Simulation summary

A sheet of HfSSe in Cm (2 layers thick) was studied in r²SCAN+D3(BJ), where its mean distance to the nearest neighbour equals 2.573 Å, its height between the outermost atoms equals 9.309 Å and its mean spacing of the layers equals 6.120 Å.

Within PBE, the (010) surface of Fe3Co2Ni in Cmmm (11.7 Å film) is found to have a mean distance to the nearest neighbour of 2.431 Å, a distance between the film's outermost nuclei of 9.878 Å and a shortest distance between two atoms of 2.361 Å.